HfZr3C4 (Pm-3m); PET-OMAD-S (machine-learned potential); bulk modulus 226 GPa